DFT results

HISS run on interstitial N₂ molecule in amorphous In-Ga-Zn oxide (In:Ga:Zn = 3:1:1), at a void-edge site hosting molecular N₂ at q = 0, neither N coordinated to a metal, EF = EC, N₂ gas reference (remark: a learned potential made the glass; not checked against measurements; without dispersion; one site in one model) finished: formation energy in charge state 0 = 1.50 eV
DD-PBE0 run on one N atom replacing one O atom in amorphous In-Ga oxide (In:Ga atomic ratio 3:1), replacing O that was bonded to In at 2.15, 2.16, 2.17 and 2.21 Å, Fermi energy at the conduction band edge, with respect to ½N₂ and ½O₂ (remark: a learned potential made the glass; not checked against measurements, and a related check on crystals missed; a single hole may be bound too weakly; one site in one model) finished: formation energy in charge state 0 = 5.08 eV
optB88-vdW//rev-vdW-DF2 run on Ti(NH2)CpCl adsorbed on N/Ti-terminated TiN(100) (remark: the same calculation in rev-vdW-DF2 missed its lab check) finished: formation energy relative to Ti(s), CH₄(g), HCl(g), NH₃(g) and H₂(g) = 0.45 eV
RPBE//rev-vdW-DF2 run on CH₂C adsorbed on the Al/Co-terminated CoAl(110) surface (remark: the same calculation in rev-vdW-DF2 missed its lab check) finished: energy of formation from CH₄(g) and H₂(g) = 2.39 eV
r²SCAN run on interstitial H near a-SiO₂ on a-InGaZnO₄, model 2, within amorphous InGaZnO₄, 3.5 Å off interface 2, attached to 1 O in charge state q = +1, to 1 Ga and 1 In in charge state q = -1, electron chemical potential at the VBM of a-InGaZnO₄, H₂ molecules as reference (remark: one site in one model; its depth differs with its charge; not checked against measurements) finished: defect formation energy in charge state +1 = -2.60 eV
HISS run on interstitial chlorine in amorphous indium gallium zinc oxide (In:Ga:Zn = 2:3:1), where at charge -1 it settles as chloride, Cl forming a 2.54 Å bond to In and a 2.56 Å bond to Ga, Fermi level at the bottom of the conduction band, ½Cl₂ as the reference state (remark: a learned potential made the glass; not checked against measurements; one site in one model) finished: formation energy in charge state -1 = -1.66 eV
rev-vdW-DF2 run on SiF2CH3 adsorbed on Ni/Si-terminated NiSi(111) (remark: this method missed its lab check) finished: ΔE_form (ref. CH₄(g), SiH₄(g), HF(g), H₂(g)) = -3.27 eV
HISS run on self-trapped-hole peroxide center with net charge +2 in amorphous Ga-Zn mixed oxide ([Ga]:[Zn] = 2:1), within a few Å of a VBM O site (initial bond lengths: O–Ga 1.86 Å, O–Zn 1.88 and 2.00 Å), EF = E_CBM, vs. defect-free film (remark: a learned potential made the glass; not checked against measurements, and a related check on crystals missed; one site in one model; includes a lasting rearrangement of the glass) finished: formation energy in charge state +2 = 5.63 eV
optB88-vdW//rev-vdW-DF2 run on CCHCHCHCC on Si-terminated tetragonal WSi₂(112) (remark: the same calculation in rev-vdW-DF2 missed its lab check) finished: energy of formation from CH₄(g) and H₂(g) = 7.46 eV
r²SCAN run on interstitial chlorine in amorphous indium gallium zinc oxide (In:Ga:Zn = 1:3:6), where at net charge -1 it sits as a chloride ion forming 2.41 Å, 2.41 Å and 2.48 Å Cl–Zn bonds, electron chemical potential at the CBM, referred to (1/2)Cl₂ (remark: a learned potential made the glass; not checked against measurements; one site in one model; includes a lasting rearrangement of the glass) finished: formation energy in charge state -1 = -1.45 eV
r²SCAN run on Ge vacancy near the interface of coherently strained Si₀.₅Ge₀.₅ on a Si(001) substrate, 2.1 Å into the Si0.5Ge0.5 from interface 1, at a site bonded to 2 Ge + 2 Si, Fermi level at the VBM of Si0.5Ge0.5, against Ge (remark: one site in one model; not checked against measurements) finished: defect formation energy in charge state 0 = 3.09 eV, defect formation energy in charge state -1 = 3.18 eV, defect formation energy in charge state -2 = 3.40 eV
HISS run on interstitial-type O defect near the boundary of non-crystalline HfO₂ on non-crystalline SiO₂, 0.7 Å into the amorphous SiO2 from interface 2, bonded to 1 Hf + 1 Si at charge 0, bonded to 2 Hf + 1 Si at charge -2, Fermi level at the VBM of amorphous HfO2, against O2 molecules (remark: one site in one model; the defect moves or rebonds away from this site; not checked against measurements) finished: defect formation energy in charge state 0 = 0.45 eV
r²SCAN run on chlorine-on-oxygen substitutional defect in Ga₂O₃ (amorphous), replacing O that was bonded to Ga at 1.86, 1.94, 2.05 and 2.08 Å, Fermi energy at the conduction band edge, with respect to ½Cl₂ and ½O₂ (remark: a learned potential made the glass; not checked against measurements; one site in one model; the ion has left its site, so it's more like an interstitial near a neutral vacancy; includes a lasting rearrangement of the glass) finished: formation energy in charge state -1 = 3.21 eV
optB88-vdW//rev-vdW-DF2 run on Mo(cyclo[CCHCHCHCHCH])/Mo(321) (remark: the same calculation in rev-vdW-DF2 missed its lab check) finished: formation energy relative to Mo(s), CH₄(g) and H₂(g) = 4.78 eV
r²SCAN run on interstitial H atom close to the interface between SiO₂ and Si(001) (model no. 2), 0.1 Å into the Si from interface 2, bonded to 2 Si at charge +1, bonded to 1 Si at charge -1, Fermi level at the VBM of Si, against H2 molecules (remark: one site in one model; not checked against measurements) finished: defect formation energy in charge state 0 = 0.83 eV, defect formation energy in charge state -1 = 1.75 eV
RPBE//rev-vdW-DF2 run on surface-bound Ta(CH₃C(CH₂)(CH₃)N) on TaSi₂ (101̄2), Si-terminated (remark: the same calculation in rev-vdW-DF2 missed its lab check) finished: formation energy w.r.t. Ta(s) + CH₄(g) + NH₃(g) + H₂(g) = 3.61 eV